Simulation summary

Formula & Space group & Method & Static dielectric constant \\
\hline
NaSr$_2$InI$_5$Br & P1 & PBEsol & 8.4 \\